Simulation summary

We ran SCAN+rVV10 on Au3ScO6 [P-1, No. 2] and found that its average electron effective mass is 1.49 m_0.